First-principles data

When RhH(CO)4 adsorbed on Rh(111) precovered with 7.9 CO per nm² (1.01 nm² cell) is calculated with optB88-vdW//rev-vdW-DF2 (remark: the same calculation in rev-vdW-DF2 missed its lab check on clean surfaces; a bond is so stretched that an adsorbate may be little more than its pieces; a ligand is bound by another atom than usual; a pose with a barely broken bond is lower; an adsorbed state may be short-lived), the adsorption energy (negative values indicate binding) is -2.61 eV. When an In-on-Sn substitution in tetragonal rutile SnO2 (charge +1, spin 1, about C2v symmetry, nucleus: Sn with 6 O at 2.00 to 2.17 Å, 2.17 Å from the atom with the most spin, mean of 2 alike) is calculated with r²SCAN on HSE06 geometries (remark: the isotropic part lacks core polarization), the a_iso(¹¹⁹Sn) is 68.0 MHz and the anisotropic ¹¹⁹Sn hyperfine coupling constant b (A∥ = a + 2b) is 2.17 MHz. When the etch step (*O)2SiCl2 + HCl(g) → (*O)SiCl3 + *OH (HCl breaking the Si-O back bond; once the site has reacted with 1 HCl) on α-cristobalite SiO2(101) with 4.9 single silanols per nm² (1.63 nm² cell) is calculated with transition-state theory on RPBE//r²SCAN+rVV10 (remark: r2SCAN+rVV10 missed its lab check on barriers), the log₁₀ of the barrier-crossing rate (s⁻¹ per free site) from the gas phase at 25 °C and 1 Torr is -28.4, the log₁₀ of the barrier-crossing rate (s⁻¹ per free site) from the gas phase at 250 °C and 1 Torr is -15.4 and the log₁₀ of the barrier-crossing rate (s⁻¹ per free site) from the gas phase at 600 °C and 1 Torr is -8.4. We ran r²SCAN + harmonic transition-state theory on an undercoordinated As with two Ga neighbours and one As neighbour near the Al₂O₃/GaAs(001) interface with an As-terminated GaAs (1.6 Å into the GaAs from interface 2, the lower As-terminated (001) face of GaAs against Al2O3, total charge 0, reaction: As-H → H in one of that atom's back bonds) (remark: one path at one site in one model; the bonds that change differ from those named; only H's modes are counted; no tunnelling; not checked against measurements) and found that its kH/kD for the reverse reaction at 125 °C is 2.3 and its kH/kD for the reverse reaction at 400 °C is 1.8. We ran HISS on As on Ga's site near the interface of Al2O3 on cation-terminated In0.5Ga0.5As(001) (0.6 Å into the In0.5Ga0.5As from interface 1, the upper cation-terminated (001) face of In0.5Ga0.5As against Al2O3, at a site bonded to 2 As + 2 O) (remark: one site in one model; one charge is only metastable; not converged with the cell's size; the same calculation in HSE06 missed its lab check) and found that its Et − Ev (0/-1), In0.5Ga0.5As is 1.81 eV and its Et − Ev (0/-2), In0.5Ga0.5As is 1.86 eV. When Si–O bond scission by H2F3⁻(aq) in the As-doped oxide cluster model Si(OH)3-OAs(OH)2 (3 further explicit waters, etchant at 1 mol/L, associative path) is calculated with ωB97M-V/C-PCM//B3LYP-D4 (remark: this method missed its lab check), the G(reactant complex) − G(separated reactants) at 25 °C is 3.9 kJ mol⁻¹, the Gibbs free energy of the first transition state (Si-F bond formation and H transfer) relative to the separated reactants at 25 °C is 47.1 kJ mol⁻¹, the G(first intermediate, adduct) − G(separated reactants) at 25 °C is 35.1 kJ mol⁻¹, the Gibbs free energy change from the isolated reactants to the second transition state (hydrogen transfer) at 25 °C is 48.2 kJ mol⁻¹, the ΔG(IM2) relative to isolated reactants (adduct, T = 25 °C) is 21.5 kJ mol⁻¹ and the ΔG of the product complex vs. separated reactants (25 °C) is -3.1 kJ mol⁻¹. When a Co-on-Ti substitution in anatase TiO2 (charge -1, spin 2, about Cs symmetry, nucleus: O with 2 Ti at 1.92 to 1.93 Å and 1 Co at 1.96 Å, 1.96 Å from the atom with the most spin) is calculated with hybrid DFT (HSE06), the ¹⁷O HFC principal value Aii (lowest in magnitude) is -7.30 MHz, the ¹⁷O A-tensor eigenvalue of intermediate magnitude is -14.7 MHz, the oxygen-17 hyperfine interaction tensor eigenvalue farthest from zero is -22.9 MHz and the core contribution to the ¹⁷O Fermi contact term is 5.87 MHz. When an As-on-Zn substitution in cubic Zn4SeS3 (P-43m) (an ordered alloy, with the pure elements as reservoirs) is calculated with hybrid DFT (HSE06) (remark: not checked against measurements), the defect formation energy at mid-gap is 3.48 eV, the ground-state defect charge for EF − EV = Eg/2 is 1 e, the E_form at the VBM (q = +3) is 1.65 eV, the E_form at the VBM (q = +2) is 1.71 eV, the E_form at the VBM (q = +1) is 1.97 eV and the E_form at the VBM (q = 0) is 3.85 eV. We ran RPBE on rescaled rev-vdW-DF2 geometries on inward diffusion of B at the Si-terminated hexagonal MoSi2(10-11) surface (1.4 B atoms/nm², from its most stable site on the surface to that up to 2.15 Å deep) (remark: not checked against measurements) and found that its overall electronic energy barrier (w/o ZPVE) is 1.22 eV. When the F-decorated V_O near the interface of SiO2 on Si0.75Ge0.25(001) strained to match Si (5.6 Å into the amorphous SiO2 from interface 1) is calculated with hybrid DFT (HSE06) (remark: one site in one model; shallow levels aren't counted), the energetically favoured charge state with EF at the top of the Si0.75Ge0.25 valence band is 1 e and the lowest-energy charge state with the Fermi level at the Si0.75Ge0.25 CBM is -1 e. We ran r²SCAN-D4/SMD//B3LYP-D4 with 12 explicit outer waters on the reaction [Sb(OH)3] + C10H16N2O8 ⇌ [Sb(C10H13N2O8)] + 3 H2O in aqueous solution (ligand, in any protonation state: ethylenediaminetetraacetate) (remark: not checked against measurements, and ωB97M-V/SMD's mean absolute error on binding constants is 2.5 log units) and found that its log Keq at 25 °C is 5.3. When the aqueous reaction of HF with the Ga-silicate model cluster [Ga(OH)3-OSi(OH)3]⁻ to break the Ga-O bond (3 further explicit waters, etchant at 1 mol/L, an alternative to the lowest path found, a path on which the metal first binds the new group) is calculated with LC-ωPBE-D3(BJ)/SMD//B3LYP-D4 (remark: this method missed its lab check; the metal has fewer neighbors than in many solids, so may react far more easily than its film; the metal may hold too few waters; ωB97M-V's barriers on metals are below measured ones; forms with a further bridge, which can be much lower, were left out), the Gibbs energy of activation at 25 °C taken as the largest increase from the reactants or any preceding minimum is 60.3 kJ mol⁻¹. We ran DD-PBE0 on HSE06 geometries on a Cl-on-C substitution next to a Mg-on-Si substitution in 4H-SiC (4H polytype, charge 0, spin 1/2, on the hexagonal site of C and the quasi-cubic site of Si, about C1 symmetry, nucleus: C with 4 Si at 1.83 to 1.90 Å, 1.83 Å from the atom with the most spin, the higher in isotropic coupling's size of 2 such) and found that its A_iso(¹³C) is 27.8 MHz, its dipolar ¹³C hyperfine coupling constant T (A∥ = a_iso + 2T) is 2.11 MHz and its spin density integrated over the atom's Voronoi cell is 0.031 electrons. We ran r²SCAN+rVV10 on the etch step (*N)SiF3 + HF(g) + HF(g) → *NH + HF(g) + SiF4(g) (HF breaking the last Si-N back bond, with a second HF as the proton's relay; once the site has reacted with 2 HF) on a-Si3N4 with 4.3 NH2/nm² and 4.3 NH/nm² (at the Si that starts bonded to F at 1.57, F at 1.58, F at 1.59 and N at 1.68 Å, whose 1.68 Å bond breaks, 1.16 nm² cell) (remark: this method missed its lab check on barriers; a barrierless path may exist; a higher saddle may lie on the way; its edge-sharing tetrahedra may be unusually reactive; one patch of a glass that a learned potential made; one site of one small amorphous model; the reference surface relaxed to a lower form; the saddle covers only a later part of the step; the surface is metastable, as it has a lower form) and found that its relative TS energy (separated reactants = 0) is -0.73 eV. We ran PBE0-D3(BJ)/SMD//B3LYP-D4 on the wet-etch step in which HF in water breaks the Si-O bond of the SiO2 cluster model Si(OH)F2-OSiH3 (2 further explicit waters, etchant at 1 mol/L, associative path) (remark: this method missed its lab check; the change with temperature is unreliable) and found that its log10 k (Eyring, per bond, k in s⁻¹, 80 °C, 1 M etchant) is 5.7. We ran DFT (r2SCAN) on an ordered alloy with Pt on 1 of 16 Cu sites in Cu (Fm-3m) (neutral Cu15Pt cell of symmetry Im-3m, in tension along [110], other stresses relaxed) and found that its E_strain at tensile strain ε = 10% is 28.9 meV atom⁻¹. When zinc on the aluminum site near the interface of a-Al2O3 on a-In3GaZn2O8 (1.2 Å into the amorphous Al2O3 from interface 2, at a site bonded to 4 O) is calculated with hybrid DFT (HSE06) (remark: one site in one model), the spin-only total magnetic moment of the supercell, charge state 0 is 1 μ_B, the shortest bond length of the Zn atom, to O, charge state 0 is 1.888 Å, the IAO partial charge on Zn (charge state 0) is 1.54 e and the max. Hirshfeld spin per atom (O, q = 0) is 0.53 μ_B. When a Ga atom (bonded to 4 O; 3.28 Å from the defect) at an O vacancy (charge 0; the missing O was bonded to 2 Ga and 1 Zn; nearest metals Ga at 1.6 Å, Ga at 1.7 Å, Zn at 2.6 Å, Ga at 3.0 Å and Ga at 3.3 Å) in a-GaZnO (Ga:Zn = 5:1) is calculated with DFT (r2SCAN) (remark: not checked against measurements; a learned potential made the glass; with the core hole its sign may differ), the Ga 1s BE shift (initial state only) vs. mean Ga BE of the defect-free film is 0.41 eV and the Ga 1s BE shift (initial state only, same atom, defective minus pristine) is 0.17 eV. When Se substituted for the threefold N of a dangling bond backed by two Ga and one Al, near the interface of Si3N4 with the polar faces of Al0.25Ga0.75N (1.1 Å into the Al0.25Ga0.75N from interface 2, the N face, (000-1), of Al0.25Ga0.75N against Si3N4) is calculated with hybrid DFT (HSE06) (remark: one site in one model), the spin-only total magnetic moment of the supercell, charge state -2 is 0.00 μ_B, the shortest bond length of the Se atom, to Ga, charge state -2 is 2.361 Å and the IAO partial charge on Se (charge state -2) is -0.08 e. We ran r²SCAN+rVV10 on rescaled rev-vdW-DF2 geometries on O out-diffusion at the W(100) surface (1.2 O atoms/nm², from its most stable site 2.15 to 4.3 Å deep to that up to 2.15 Å deep) (remark: the same calculation in rev-vdW-DF2 missed its lab check) and found that its overall electronic energy barrier (w/o ZPVE) is 0.13 eV. We ran PBEsol at r²SCAN's lattice on a Si-on-Hf substitution next to a W-on-Hf substitution in monoclinic HfO2 (P2_1/c) (charge 0, C1 symmetry) and found that its average distance between the defect Si atom and 3 neighboring O atoms is 1.689 Å. We ran DFT (r2SCAN) on the 12 O atoms (those within 4 Å of the defect) at an O vacancy holding one H (charge +1; as H on metal; the missing O was bonded to 2 In and 2 Zn; nearest metals Zn at 2.2 Å, Zn at 2.3 Å, In at 2.3 Å, In at 2.6 Å and In at 3.0 Å) in a-InZnO (In:Zn = 2:1) (remark: not checked against measurements; a learned potential made the glass; without the cell's charged background, about 0.2 eV higher per unit of positive charge) and found that its average initial-state O 1s BE shift vs. the same atoms in the defect-free cell is 0.12 eV. When a Ga atom (bonded to 4 O; to 5 O without the defect; 3.90 Å from the defect) at interstitial H (charge -1; as a hydroxyl; nearest metals Ga at 2.4 Å, Ga at 2.4 Å, Ga at 2.7 Å, Zn at 2.8 Å and Ga at 3.1 Å) in a-GaZnO (Ga:Zn = 2:1) is calculated with LAK on r²SCAN geometries (remark: such values missed their lab check; a learned potential made the glass; metals trap two of the electrons; includes a lasting rearrangement of the glass; the sign means little, as η is near 1), the NQCC C_Q for Ga-71 is 10.9 MHz. We ran hybrid DFT (HSE06) on a Si-on-Bi substitution in monoclinic BiSbTe3 (P2/m) (an ordered alloy) (remark: this method missed its lab check) and found that its most positive thermodynamically stable charge state is 1 e and its lowest charge state that is stable is -1 e. We ran LAK on r²SCAN geometries on an O atom (bonded to 2 In and 1 Zn; 2.57 Å from the defect) at an O vacancy with one H 2.2 Å away (charge -1; as H on metal; the missing O was bonded to 1 Ga and 2 Zn; the metals nearest to the vacant site are In at 1.6 Å, In at 1.8 Å, Ga at 2.5 Å, Zn at 2.6 Å and Zn at 3.2 Å) in amorphous oxide with a metal composition of In:Ga:Zn = 2:1:3 (remark: such values missed their lab check; a learned potential made the glass; the structure isn't a minimum in HSE06; metals trap two of the electrons, and in HSE06 such forms are almost never as stable as charge +1; includes a lasting rearrangement of the glass) and found that its ¹⁷O NMR quadrupolar coupling parameter C_Q is 5.45 MHz. We ran DFT (r2SCAN) on the 102 O atoms in amorphous In-Ga-Zn oxide (In:Ga:Zn = 2:3:1) (defect-free, quenched sample 5) (remark: not checked against measurements; a learned potential made the glass) and found that its initial-state O 1s core-electron binding energy (CEBE) relative to the mean of all O atoms, averaged across the 6 with bonds to 3 In and 1 Ga is 0.06 eV, its initial-state O 1s core-electron binding energy (CEBE) relative to the mean of all O atoms, averaged across the 3 with bonds to 3 In and 1 Zn is -0.14 eV, its average initial-state O 1s binding energy shift of the 3 atoms coordinated by 4 In, relative to the average over all O atoms is 0.06 eV, its initial-state O 1s core-electron binding energy (CEBE) relative to the mean of all O atoms, averaged across the 19 with bonds to 1 In and 2 Ga is -0.05 eV, its average initial-state O 1s XPS chemical shift from the overall mean binding energy for the 8 atoms coordinated to 1 In, 2 Ga and 1 Zn is 0.11 eV and its average initial-state O 1s XPS chemical shift from the overall mean binding energy for the 7 atoms coordinated to 1 In, 1 Ga and 1 Zn is -0.45 eV. When the reaction HCHO* → CH2* + O* on Mo(110) precovered with 8.9 Cl per nm² (1.12 nm² cell) is calculated with rev-vdW-DF2 (remark: this method missed its lab check on clean surfaces' barriers; the layer rearranges into a higher form than its reference, and a lower one may exist), the Ea from the adsorbed reactant is 0.52 eV, the reverse barrier referenced to the products adsorbed separately is 1.91 eV and the ΔEa,app (covered − clean), with gas-phase reference states is 1.82 eV. When a F-on-O substitution next to a N-on-O substitution in rutile GeO2 (P4_2/mnm) (charge +1, spin 1/2, about C2v symmetry, nucleus: O with 3 Ge at 1.88 to 1.91 Å, 3.18 Å from the atom with the most spin, mean of 2 alike) is calculated with PBEsol on HSE06 geometries, the a_iso(¹⁷O) is 0.64 MHz, the electron–nuclear dipolar coupling constant T for ¹⁷O (A∥ = A_iso + 2T) is -0.44 MHz, the quadrupolar coupling constant χ of oxygen-17 is 7.78 MHz and the spin density integrated over the atom's Voronoi cell is 0.001 electrons. We ran r²SCAN+rVV10//rev-vdW-DF2 on solid Co(hfac)2(H2O)2 (molecular crystal, space group C2/c, 2 formula units per primitive cell) (remark: the same calculation in rev-vdW-DF2 missed its lab check on differences between like compounds; melting and decomposition are ignored; the crystal has an imaginary mode; a very soft mode may overstate the entropy and pressure) and found that its log10 of the vapor pressure in Pa at 25 °C is -13.5, its log10 of the vapor pressure in Pa at 125 °C is -4.9, its log10 of the vapor pressure in Pa at 175 °C is -2.0, its log10 of the vapor pressure in Pa at 225 °C is 0.3 and its equilibrium sublimation temperature at p = 1 Torr is 549 K. We ran DFT (r2SCAN) on an In atom (bonded to 5 O at 2.08 to 2.19 Å) in a-InGaO (In:Ga = 1:2) (defect-free, quenched sample 3) (remark: such values missed their lab check, which had only other elements; a learned potential made the glass) and found that its ¹¹⁵In nuclear quadrupole coupling constant (C_Q) is 208 MHz and its ηQ is 0.47. We ran rev-vdW-DF2 on Ir(CH2CHCH2) adsorbed on Al/Ir-terminated IrAl(110) precovered with 5.9 AlCl per nm² (1.02 nm² cell) (remark: an adsorbed state may be short-lived) and found that its shortest interfacial Ir–Al bond, adsorbate Ir to surface Al is 2.49 Å, its shortest bond between an Ir atom of the adsorbate and an Ir atom of the surface is 2.83 Å, its shortest interfacial C–Ir bond, adsorbate C to surface Ir is 2.22 Å, its max. Ir-C bond length (adsorbate) is 2.18 Å, its max. C-H bond length (adsorbate) is 1.10 Å and its longest C-C bond length in the adsorbate is 1.48 Å. When interstitial copper at an intrinsic stacking fault on the (111) plane of cubic zinc sulfide (ZnS) (F-43m) (charge +1) is calculated with DFT (r2SCAN) (remark: not checked against measurements), the minimum segregation energy over sites in the planar fault, for the side of the polar fault on which the defect has the lower energy, negative if bound to the fault is 0.095 eV and the minimum segregation energy over sites near the planar fault, for the side of the polar fault on which the defect has the lower energy, negative if bound to the fault is -0.003 eV.